Computed values

TaPtSe5 [Cmcm] by DFT-r2SCAN => calculated E_gap 0.0 eV